DFT results

| Compound | Space group | Method | PDOS(EF) of tungsten 5d orbitals per eV per atom of W | PDOS(EF) of iron 3d orbitals per eV per atom of Fe | PDOS(EF) of aluminum 3p orbitals per eV per atom of Al |
|---|---|---|---|---|---|
| cubic intermetallic WFe4Al | F-43m, #216 | r2SCAN | 0.79 | 0.57 | 0.28 |